DFT results

formula  space group  case  theory  remark  result
BN  F-43m  interstitial N, charge -1  r2SCAN meta-GGA  -  average net Bader charge of 4 nitrogen atoms at a distance of 2.6 Å from the defect centre -2.17 e
amorphous phase of In-Ga-Zn-O with 1:1:2 cation stoichiometry  -  Zn atom (bonded to 4 O at 1.83 to 2.30 Å), no defects, quench #6  HSE06 on r²SCAN geometries  such values missed their lab check; a learned potential made the glass  C_Q (e²qQ/h) of ⁶⁷Zn 42.8 MHz
the reaction CH3CH2C(O)CHCHCHCH* → CH3CHC(O)CHCHCHCH* + H* on Ir(111)  -  -  harmonic transition-state theory on r²SCAN+rVV10//rev-vdW-DF2  the same calculation in rev-vdW-DF2 missed its lab check on barriers  log10 of the forward rate constant in s⁻¹ at 200 °C 9.4; log10 of the forward rate constant in s⁻¹ at 300 °C 9.9; log10 of the forward rate constant in s⁻¹ at 400 °C 10.2; log10 of the reverse reaction rate per site in s⁻¹ at unit coverages and 300 °C 4.6
reaction Ru(dmbd)(CO)3* + O* → Ru(dmbd)(CO)2* + CO2* on Ru(10-11)  -  dmbd: 2,3-dimethylbutadiene  rev-vdW-DF2  this method missed its lab check; only an estimate, as no saddle converged  Ea relative to separately adsorbed reactants 1.64 eV
gas-phase electron–GeBrI3 collision process yielding the GeI3⁺ fragment ion, a neutral Br atom and 2 free electrons  -  -  B2GP-PLYP-D3(BJ)//ωB97X-D3(BJ)  not checked against measurements  thermochemical threshold at 0 K 10.45 eV
the gas-phase reaction Al(EtCp)3 → Al(EtCp)2 + EtCp  -  -  PBE0-D3(BJ)  -  smallest Al-C interatomic distance to the leaving ligand in the reactant 2.030 angstrom; longest Al-C(leaving ligand) distance in the reactant geometry 3.359 angstrom; total WMBO to the leaving ligand 0.85; inverse compliance constant of the breaking bond 144 N/m; Bader charge of the leaving ligand in the reactant -0.75 e; De (frozen fragment geometries) 336 kJ/mol
scission of surface-bound CH2C(O)CHNCHO into surface-bound OCHNCHCO and CH2 on Cu(111)  -  -  harmonic transition-state theory on rev-vdW-DF2  this method missed its lab check on barriers  log10 of the forward rate constant in s⁻¹ at 200 °C -0.5; log10 of the forward rate constant in s⁻¹ at 300 °C 2.0; log10 of the forward rate constant in s⁻¹ at 400 °C 3.7; log10 of the reverse reaction rate per site in s⁻¹ at unit coverages and 300 °C 12.1
silicon (Si)  -  interstitial zirconium, charge 0, spin 1, about C3v symmetry, nucleus: Si with 4 Si at 2.31 to 2.47 Å and 1 Zr at 2.53 Å, 2.53 Å from the atom with the most spin, mean of 3 alike  r²SCAN on HSE06 geometries  the ground state is unsure; not fully relaxed; the isotropic part lacks core polarization  isotropic HFCC of ²⁹Si -4.40 MHz; silicon-29 dipolar hyperfine coupling constant (A∥ − A_iso)/2 -1.29 MHz
germanium (Ge)  Fd-3m, cubic  (111)[11-2] shear at a constant hydrostatic pressure of 4 GPa, other stress components relaxed, stress and strain relative to the hydrostatic state  r2SCAN meta-GGA  -  length of the most stretched Ge–Ge bond at 17.5% shear strain 2.453 angstrom; length of the most stretched Ge–Ge bond at 21% shear strain 2.458 angstrom; length of the most stretched Ge–Ge bond at 24.5% shear strain 2.464 angstrom; length of the most stretched Ge–Ge bond at 28% shear strain 2.470 angstrom; length of the most stretched Ge–Ge bond at 31.5% shear strain 2.478 angstrom; length of the most stretched Ge–Ge bond at 35% shear strain 2.486 angstrom
the reaction RhCl(PF3)2* → RhCl(PF3)* + PF3* on Rh(111) precovered with 5.7 NH per nm²  -  1.57 nm² cell  rev-vdW-DF2  the barrier may be too high, as the path starts above the reactants' lowest state; an earlier saddle may be higher  Rh-F bond length in the transition state (breaking bond) 2.42 angstrom; abs(ν_imag) at the TS, rigid slab 45 cm^-1; net Bader charge of the adsorbate at the transition state -0.59 e; zero-point energy contribution to the forward activation barrier -0.02 eV
thermal ALD process for CoSi2 with CoCl2 as the first precursor and Si2H6 as the second reactant on Si-terminated CoSi2(111)  -  doses: 10 Pa for 2 s then 100 Pa for 10 s, with 5 s purges  a mean-field microkinetic model on RPBE//rev-vdW-DF2 (worse than guessing on published processes)  this model missed its lab check; growth from the precursor alone may be false; some by-products' volatility is assumed; saturation is unsure, as dense layers rebuild the surface; self-limited growth; the amount may depend on the film's assumed reach  net per-cycle Co growth at 300 °C 29 atoms/nm²; net per-cycle Si growth at 300 °C 57 atoms/nm²; net per-cycle Co growth at 400 °C 28 atoms/nm²; net per-cycle Si growth at 400 °C 56 atoms/nm²
low-density a-InGaZnO4 (ρ = 5.53 g/cm³)  -  O atom (bonded to 1 In, 1 Ga and 2 Zn; 2.69 Å from the defect) at an O vacancy holding two H (charge +2; as one H on metal and a hydroxyl; the missing O was bonded to 1 In and 2 Ga; nearest metals Ga at 1.7 Å, In at 2.2 Å, Ga at 2.5 Å, Zn at 3.0 Å and Ga at 3.5 Å)  LAK on r²SCAN geometries  such values missed their lab check; a learned potential made the glass  nuclear quadrupole coupling constant C_Q of ¹⁷O 1.23 MHz
gas-phase protolysis Rh(acac)3 + HCl → Rh(acac)2Cl + Hacac  -  Hacac: acetylacetone (enol), acac: acetylacetonate  transition-state theory with Eckart tunneling on PBE0-D3(BJ)//ωB97X-D3(BJ)  the same calculation in ωB97M-V missed its lab check on rates  common logarithm of the high-pressure limiting rate coefficient in cm³ molecule⁻¹ s⁻¹ at 100 °C -26.4; common logarithm of the high-pressure limiting rate coefficient in cm³ molecule⁻¹ s⁻¹ at 200 °C -23.6; common logarithm of the high-pressure limiting rate coefficient in cm³ molecule⁻¹ s⁻¹ at 300 °C -21.7; common logarithm of the high-pressure limiting rate coefficient in cm³ molecule⁻¹ s⁻¹ at 400 °C -20.4
wurtzite Zn0.67Mg0.33O with Al on 12.5% of the cation sites and compensating vacancies on 6.25% of the cation sites  -  stress-free, one quasi-random Zn23Mg16Al6O48 cell  r2SCAN meta-GGA  not checked against measurements  basal-plane static dielectric constant at fixed strain 7.09; clamped static relative permittivity along the c axis 8.70
reaction Mo(C6H6)2* + O* → Mo(C6H6)* + cyclo[CH(O)CHCHCHCHCH]* on Mo(321)  -  -  harmonic transition-state theory on rev-vdW-DF2  this method missed its lab check on barriers; a much lower path may exist; only an estimate, as no saddle converged  log10 of the forward rate coefficient in s⁻¹ per surface site at 200 °C, for unit coverages of the reactants -7.8; log10 of the forward rate coefficient in s⁻¹ per surface site at 300 °C, for unit coverages of the reactants -4.1; log10 of the forward rate coefficient in s⁻¹ per surface site at 400 °C, for unit coverages of the reactants -1.5; log10 of the reverse reaction rate per site in s⁻¹ at unit coverages and 300 °C 0.2
an SnS-type monolayer of GeS  -  at +4% strain along the armchair axis with the other axis held, relaxed from a polar start  r²SCAN+rVV10  not checked against measurements  closest Ge–S contact around 5-coordinate Ge 2.41 angstrom; max. Ge-S distance (Ge CN = 5) 3.64 angstrom
amorphous Si3N4 with 4.3 NH2 and 4.3 NH per nm², carrying the product of N-H* + RuCp2 → N-Ru(C5H5)* + CpH  -  H2 adsorbed, 1.16 nm² supercell  r²SCAN+rVV10  not checked against measurements; one patch of a glass that a learned potential made; the reference surface relaxed to a lower form; the slab has a lower form  energy change on adsorption of the intact molecule (negative if bound) -0.10 eV
wet-etch reaction in which HF in water breaks the Si-Si bond of silicon modeled as a SiH2(OH)-Si(SiH3)3 cluster  -  extra explicit waters: 3, etchant: 1 M, mechanism: associative  r²SCAN-D4/SMD//B3LYP-D4  this method missed its lab check  relative Gibbs energy of the pre-reactive complex (25 °C, separated reactants as zero) 13.7 kJ/mol; ΔG_TS1 vs. isolated reactants (Si–F bond making plus 2 H transfers, T = 25 °C) 46.8 kJ/mol; free-energy difference at 25 °C (first intermediate, an adduct, minus separated reactants) 41.9 kJ/mol; Gibbs free energy of the second intermediate (bond cleaved, new group on the central atom) relative to the separated reactants at 25 °C 36.2 kJ/mol; ΔG of the product complex vs. separated reactants (25 °C) -75.9 kJ/mol
ZrO2 (polar orthorhombic Pca2₁) doped with Sr on 3.12% of the cation sublattice and charge-balanced by vacancies on 1.56% of O sites  -  biaxially strained (-3%) (111) film, one Zr31SrO63 special quasi-random supercell, monodomain state, direction 1 the long axis and direction 3 the polar axis, with P measured from fluorite  r2SCAN meta-GGA  not checked against measurements  elastic stiffness constant C44 85 GPa; elastic stiffness constant C55 84 GPa; elastic stiffness constant C66 117 GPa
loss of S⁻ from COS on gas-phase electron attachment to leave neutral CO  -  -  ωB97M-V//ωB97X-D3(BJ)  not checked against measurements  thermochemical threshold at 0 K 1.07 eV
amorphous phase of In-Ga-Zn-O with 1:2:1 cation stoichiometry  -  O atom (bonded to 1 In, 2 Ga and 1 Zn; 2.55 Å from the defect) at an O vacancy holding two H (charge 0; as two H on metals; the missing O was bonded to 3 In; nearest metals In at 2.1 Å, In at 2.1 Å, In at 2.1 Å, Ga at 3.2 Å and Zn at 3.7 Å)  r2SCAN meta-GGA  such values missed their lab check; a learned potential made the glass; the sign means little, as η is near 1  nuclear quadrupole coupling constant C_Q of ¹⁷O -2.92 MHz; EFG asymmetry parameter η 0.93
amorphous phase of In-Ga-Zn-O with 3:1:1 cation stoichiometry  -  O atom (bonded to 4 In; 3.49 Å from the defect) at an O vacancy holding one H (charge -1; as H on metal; the missing O was bonded to 3 In and 1 Ga; nearest metals Ga at 1.4 Å, In at 2.0 Å, In at 2.5 Å, In at 3.6 Å and Ga at 3.9 Å)  HSE06 on r²SCAN geometries  such values missed their lab check; a learned potential made the glass; metals trap two of the electrons, and in HSE06 such forms are almost never as stable as charge +1  nuclear quadrupole coupling constant C_Q of ¹⁷O -3.24 MHz
bare Co(0001)  -  reaction MoCl5 → MoCl4* + Cl* at a full inhibitor layer of acetic acid (bound by AcOH → C2H3O2* + ½ H2; 6.8 per nm²), 1.47 nm² cell, gas at 10 Pa  transition-state theory on optB88-vdW//r²SCAN+rVV10  not checked against measurements; a product has no bond to the surface, and might desorb; each molecule is taken to wait as the bound ion; from a constrained structure, not a true saddle; the adsorbed precursor is ionized, so this holds only at about one per cell; the inhibitors move aside, over an unknown barrier; the product can fall back, so it assumes a further step that takes 1 s; with estimated vibrations  log10(r_net / s⁻¹) per site at 250 °C, competing reactions neglected -9.0; log10(r_net / s⁻¹) per site at 400 °C, competing reactions neglected -9.6; log10(r_net / s⁻¹) per site at 550 °C, competing reactions neglected -10.4
HZO (HfZrO4)  P-1, triclinic  germanium replacing zirconium, chemically ordered alloy  DD-RSH-CAM  -  transition level (0/2−) above Ev 4.56 eV; transition level (0/2−) below Ec 1.95 eV
the reactant complex of the gas-phase reaction Hf(CH3CH(CH3)O)4 + SiH3OH → Hf(CH3CH(CH3)O)3(OSiH3) + CH3CH(CH3)OH  -  singlet; second reactant: a molecular model of a lone silanol, in its smallest model; surface modeled: silica  ωB97X-D3(BJ)  -  d(H–O) for the bond formed by the reaction 3.25 angstrom; Mayer bond order of the H–O bond formed in the reaction 0.00
rock-salt titanium carbide  Fm-3m, cubic  -  LAK  not checked against measurements  SF, summed over both spins 13.3 Å⁻²; average carrier speed at the Fermi level 7.36 ×10⁵ m/s; g(EF), electronic density of states per atom at the Fermi level 0.117 states/(eV atom)
ligand redistribution Ni(CH2CHCH2)2(g) + SiH2Cl2(g) → Ni(CH2CHCH2)Cl(g) + SiH2ClCH2CHCH2(g)  -  -  transition-state theory with Eckart tunneling on PW6B95-D3(BJ)//ωB97X-D3(BJ)  not checked against measurements  common logarithm of the high-pressure limiting rate coefficient in cm³ molecule⁻¹ s⁻¹ at 100 °C -25.6; common logarithm of the high-pressure limiting rate coefficient in cm³ molecule⁻¹ s⁻¹ at 200 °C -23.4; common logarithm of the high-pressure limiting rate coefficient in cm³ molecule⁻¹ s⁻¹ at 300 °C -22.0; common logarithm of the high-pressure limiting rate coefficient in cm³ molecule⁻¹ s⁻¹ at 400 °C -20.9
aqueous-phase hydrolysis of the Zr-O linkage by H3O⁺ in the Zr(OH)3-OZr(OH)3 cluster representing ZrO2  -  3 additional explicit water molecules, 1 M etchant, hydrolysis  r²SCAN-D4/SMD//B3LYP-D4  this method missed its lab check; the metal has fewer neighbors than in many solids, so may react far more easily than its film; the metal may hold too few waters; ωB97M-V's barriers on metals are below measured ones; forms with a further bridge, which can be much lower, were left out  Gibbs energy of activation at 25 °C taken as the largest increase from the reactants or any preceding minimum 49.9 kJ/mol; log10 of the pseudo-first-order Eyring rate constant per bond in s⁻¹ at 25 °C and 1 mol/L etchant 4.1
single Ir atom adsorbed on the Ta(110) surface at a biaxial tensile strain of 3%  -  -  transition-state theory on RPBE with r²SCAN+rVV10's prefactor  not checked against measurements  adatom hop rate per path along the easy diffusion direction at 25 °C 0.062 s⁻¹; adatom hop rate per path along the easy diffusion direction at 100 °C 29 s⁻¹; adatom hop rate per path along the easy diffusion direction at 250 °C 31000 s⁻¹; adatom hop rate per path along the easy diffusion direction at 400 °C 1.5e+06 s⁻¹
gaseous C2F5CH2OH  -  name: 2,2,3,3,3-pentafluoro-1-propanol  ωB97M-V//ωB97X-D3(BJ)  -  O-centred 2p character of the orbital holding the additional electron in the fragmented anion 60 %; C-centred 2p character of the orbital holding the additional electron in the fragmented anion 24 %; F-centred 2p character of the orbital holding the additional electron in the fragmented anion 9 %; RMS orbital radius r_rms of the additional electron in the fragmented negative ion 1.7 angstrom
amorphous phase of In-Ga-Zn-O with 2:1:2 cation stoichiometry  -  Ga atom (bonded to 4 O; 3.93 Å from the defect) at an O vacancy holding one H (charge -1; as H on metal; the missing O was bonded to 2 In and 2 Zn; nearest metals Zn at 2.0 Å, In at 2.1 Å, In at 2.3 Å, Zn at 2.4 Å and Ga at 2.7 Å)  HSE06 on r²SCAN geometries  such values missed their lab check; a learned potential made the glass; it may ionize in a larger cell; metals trap two of the electrons, and in HSE06 such forms are almost never as stable as charge +1; the sign means little, as η is near 1  ⁷¹Ga quadrupole coupling C_Q (eQV_zz/h) 9.8 MHz
glassy Si4O5N2  -  reaction Si-N + HF → Si-F + H-N of one molecule with one Si-N bond, bond with min. ETS among those tested  r²SCAN+rVV10  barely checked against measurements; a learned potential made the glass; probably about 0.2 eV too low, to judge by coupled cluster on molecules; the attacked bond doesn't fully break  activation energy relative to the molecule's lowest-energy state next to the bond 0.25 eV